Q: What does HSE03 give for a Ti(Ni) center (site 1 of 2) in trilayer nickelate La438 (1 out of 6)?
A: The density of electronic states g(E) within roughly 0.4 eV on either side of the Fermi level is 0.026 states/eV per atom, the spin polarisation in the vicinity of the Fermi level is 53.83 %, the total magnetic moment per cell is 6 μ_B and the maximum atom-resolved spin moment is 1.286 μ_B.

Task: estimate the DFT (PBEsol) result for a neutral V(La) center (next to 4 Cu and 3 Ir) in orthorhombic La4Ir3Cu (space group Pmm2, orthorhombic) (calculated in a cell of 32 atoms).
Answer: density of electronic states g(E) within roughly 0.4 eV on either side of the Fermi level 0.522 states/eV per atom

Q: What does DFT (PBEsol) give for monoclinic ScTiAs2 (space group C2/m, monoclinic)?
A: The density of electronic states g(E) within roughly 0.4 eV on either side of the Fermi level is 0.485 states/eV per atom and the mixing energy relative to ScAs and TiAs in the P63/mmc structure is 34.97 meV per atom.

Q: What does HSE12s give for tetragonal ordered Hf0.5Zr0.5Ir2Zn (space group P4/mmm, tetragonal) (remark: doubtful)?
A: The density of electronic states g(E) within roughly 0.4 eV on either side of the Fermi level is 0.087 states/eV per atom.